DFT results

Calculations on the (100) 180° domain wall in orthorhombic Pca21 ZrO2 (with the tetragonal pattern reversed and the polar layers in register, at +2% biaxial strain across the polar axis) with LDA on r²SCAN+rVV10 geometries (remark: not checked against measurements) yield a wall energy of 272.2 mJ/m² and a barrier for the whole wall to move one step (with oxygen crossing the cation plane) of 22.6 mJ/m². Calculations on HfI4 adsorbed on amorphous SiO2 with 4.1 OH per nm² (1.45 nm² cell) with transition-state theory on ωB97M-V//r²SCAN+rVV10 (remark: not checked against measurements; one patch of a glass that a learned potential made; the reference surface relaxed to a lower form; the slab has a lower form) yield a Arrhenius activation energy of molecular desorption (250 °C) of 1.44 eV, a log10 of the rate constant of molecular desorption in s⁻¹ (150 °C) of 1.4, a log10 of the rate constant of molecular desorption in s⁻¹ (250 °C) of 4.7, a log10 of the rate constant of molecular desorption in s⁻¹ (350 °C) of 6.9 and a log10 of the rate constant of molecular desorption in s⁻¹ (450 °C) of 8.5.